{"formula": "Ca-Ga compound Ca3Ga5", "sg": "#63", "case": "p-type transport", "xc": "HSE06 + SOC", "largest ratio of power factor to scattering time at 300 K [×10¹⁰ W/(m K² s)]": 0.59, "largest ratio of power factor to scattering time at 600 K [×10¹⁰ W/(m K² s)]": 2.4, "largest ratio of power factor to scattering time at 900 K [×10¹⁰ W/(m K² s)]": 5.6}
{"formula": "FePS", "sg": "#14", "case": "electron carriers", "xc": "HSE06 + SOC", "largest ratio of power factor to scattering time at 300 K [×10¹⁰ W/(m K² s)]": 7.2, "largest ratio of power factor to scattering time at 600 K [×10¹⁰ W/(m K² s)]": 21, "largest ratio of power factor to scattering time at 900 K [×10¹⁰ W/(m K² s)]": 36}
{"formula": "strontium zinc zirconium sulfide (Sr2ZnZrS5)", "sg": "#36", "case": "p-type transport", "xc": "HSE06 + SOC", "largest ratio of power factor to scattering time at 600 K [×10¹⁰ W/(m K² s)]": 15, "largest ratio of power factor to scattering time at 900 K [×10¹⁰ W/(m K² s)]": 24}
{"formula": "cesium lead bromide (CsPbBr3)", "sg": "#127", "case": "p-type transport", "xc": "HSE06 + SOC", "peak relaxation-time-normalized power factor at 600 K with S at least 100 μV K⁻¹ in absolute value [×10¹⁰ W/(m K² s)]": 4.8}
{"formula": "tungsten molybdenum sulfide (W2MoS6)", "sg": "#156", "case": "electron carriers", "xc": "HSE06 + SOC", "largest ratio of power factor to scattering time at 300 K [×10¹⁰ W/(m K² s)]": 11, "largest ratio of power factor to scattering time at 600 K [×10¹⁰ W/(m K² s)]": 30, "largest ratio of power factor to scattering time at 900 K [×10¹⁰ W/(m K² s)]": 51}
{"formula": "SrY2O4", "sg": "Pnma", "case": "holes", "xc": "r2SCAN + SOC", "largest ratio of power factor to scattering time at 900 K [×10¹⁰ W/(m K² s)]": 19}
{"formula": "Sc2Mo3O12", "sg": "Pbcn", "case": "holes", "xc": "r2SCAN + SOC", "remark": "The holes are so heavy that they may hop rather than move in bands, which the calculation assumes", "largest ratio of power factor to scattering time at 600 K [×10¹⁰ W/(m K² s)]": 7.7, "largest ratio of power factor to scattering time at 900 K [×10¹⁰ W/(m K² s)]": 8.2}
{"formula": "B6C", "sg": "R-3m", "case": "holes", "xc": "HSE06 + SOC", "largest ratio of power factor to scattering time at 300 K [×10¹⁰ W/(m K² s)]": 54, "largest ratio of power factor to scattering time at 600 K [×10¹⁰ W/(m K² s)]": 94, "largest ratio of power factor to scattering time at 900 K [×10¹⁰ W/(m K² s)]": 110}